Within DFT (PBEsol), cubic barium indium tantalum oxide (Ba₂InTaO₆) (space group #225) is found to have a calculated band gap of 4.32 eV.
Within HSE06 hybrid DFT, monoclinic potassium bromide (KBr₂) (space group #12) is found to have a calculated band gap of 3.39 eV.